Calculated properties

crystal & symmetry & method & remark & result \\
\hline
Mg$_{2}$YNbO$_{6}$ & R3 & MVS & doubtful & hole conductivity effective mass (directional harmonic mean) 3.994 m_e \\
CuZnHgBTe$_{4}$ & I-4 & DFT (PBEsol) & - & hole conductivity effective mass (directional harmonic mean) 0.126 m_e \\
ordered K$_{0.5}$Na$_{1.5}$Te & P-4m2 & DFT (PBEsol) & doubtful & hole conductivity effective mass (directional harmonic mean) 0.858 m_e \\
Ca$_{3}$MgPAsI$_{2}$ & Pm & r2SCAN meta-GGA & - & hole conductivity effective mass (directional harmonic mean) 0.644 m_e; Voigt–Reuss–Hill shear modulus 20.17 GPa; VRH Young's modulus 50.08 GPa; highest phonon frequency at q = 0 for the cell used in the calculation 300.3 cm⁻¹; mixing enthalpy with respect to P2/m Ca$_{4}$PAsI$_{2}$ and P2/m Mg$_{4}$PAsI$_{2}$ -20.22 meV/atom; Voigt-Reuss-Hill Poisson ratio ν$_{VRH}$ 0.242 \\
BiAsS$_{3}$ & Pmn2$_{1}$ & r2SCAN+D3(BJ) & doubtful & hole conductivity effective mass (directional harmonic mean) 0.895 m_e \\
InGa4AlNP5 & Cm & r2SCAN meta-GGA & - & hole conductivity effective mass (directional harmonic mean) 0.241 m_e; highest phonon frequency at q = 0 for the cell used in the calculation 556.2 cm⁻¹; mixing enthalpy with respect to Cm In$_{5}$AlNP$_{5}$ and Cm Ga$_{5}$AlNP$_{5}$ -42.15 meV/atom \\
Fr$_{3}$AtI$_{2}$Br$_{3}$Cl$_{3}$ & Cm & r2SCAN meta-GGA & doubtful & hole conductivity effective mass (directional harmonic mean) 1.551 m_e \\
AuCdNaS$_2$Se$_2$Si & P1 & r2SCAN+D3(BJ) & - & hole conductivity effective mass (directional harmonic mean) 1.925 m_e \\